Calculated properties

Sn2GeSi3N8 (space group Pm) | r2SCAN | average electron effective mass: 0.34 m0
LiLaTi2O6 (space group I-42m), at a pressure of 1.5 GPa | PBE (remark: doubtful) | average electron effective mass: 0.74 m0
spinel cobalt rhodite, biaxially strained by +2% in the (001) plane | r2SCAN | average electron effective mass: 0.55 m0
ordered GeS0.5Te0.5 (space group Cm), [100] axis strained uniaxially by +1.2% | PBE | average electron effective mass: 0.19 m0
PbAl2HfO6 (space group R32) | LDA | average electron effective mass: 0.89 m0
Al4In7GaN12 (space group P3m1) | vdW-DF-cx | average electron effective mass: 0.09 m0
antimony pentoxide (space group P21/c), biaxially strained by -0.8% in the (100) plane | r2SCAN | average electron effective mass: 0.25 m0
Mg2ZnO3 (space group P-3m1), biaxially strained by +2% in the (0001) plane | BLYP | average electron effective mass: 0.32 m0
tin disulfide, 2D sheet, isotropic in-plane strain of +4% | PBEsol | average electron effective mass: 0.40 m0
silver tantalate (space group R-3c), [0001] axis strained uniaxially by -0.75% | LDA | average electron effective mass: 0.44 m0
RuTl3 (space group P42/mnm) | r2SCAN (remark: doubtful: the gap is so narrow that the bands may be inverted) | average electron effective mass: 1.17 m0
ordered Cd0.5Zn0.5S (space group P3m1), biaxially strained by +3% in the (10-10) plane | PBEsol | average electron effective mass: 0.13 m0
GaAl2N3 (space group P63mc), +1.8% shear strain between [1-100] and [0001] | PBE | average electron effective mass: 0.25 m0
Hf4Ti2SiGeO16 (space group P-4m2) | r2SCAN | average electron effective mass: 1.76 m0
silica (space group P6222), uniaxial ε_[0001] = +1%, ε⊥ = 0 | r2SCAN | average electron effective mass: 0.52 m0; vs measured: SiO2 (amorphous): electron mass = 0.5 m_e (film, tunnelling effective mass, thermally grown thin oxide, Fowler-Nordheim tunnelling)
Ba3Sc2O6 (space group I4/mmm) | LDA | average electron effective mass: 1.03 m0